Simulation summary

When a 2D sheet of Sn3S3TeSe2 is calculated with DFT (PBEsol) (remark: doubtful: it includes the strain energy of another functional's geometry), the mixing energy relative to isostructural SnSSe and SnSTe sheets is -1.099 meV atom⁻¹. When a 2D sheet of Sn4S4Te3Se is calculated with PET-OMAD-S (machine-learned potential) (remark: doubtful: the cell and its end members may not have kept one structure), the mixing energy relative to isostructural SnSSe and SnSTe sheets is 2.264 meV atom⁻¹. We ran DFT (PBE) on a 2D sheet of Sn3S3Te2Se (remark: doubtful: the cell and its end members may not have kept one structure) and found that its mixing energy relative to isostructural SnSSe and SnSTe sheets is -0.168 meV atom⁻¹.